[CHGNet 0.3.0 (machine-learned potential)] ordered Hf0.25Zr0.75O2 [C2/m], -3% axial strain in the [010] direction: volume = 13.1 Å³ per atom